First-principles data

## O3-KCrS2, u: 2.2, j: 0.43, bands: r2scan, kelvin: 600
r2SCAN+DMFT on the frontier bands at 600 K with U = 2.2 eV and J = 0.43 eV, paramagnetic results
paramagnet's gap by DMFT on the frontier bands: 2.3 eV
paramagnet's lasting local moment along one axis by DMFT on the frontier bands: 3 μB

## cubic MgMo2O4 (space group No. 227), u: 3.8, j: 0.4, bands: r2scan, kelvin: 600
r2SCAN+DMFT on the frontier bands at 600 K with U = 3.8 eV and J = 0.4 eV, paramagnetic results
paramagnet's gap by DMFT on the frontier bands: 1.93 eV
paramagnet's lasting local moment along one axis by DMFT on the frontier bands: 2.9 μB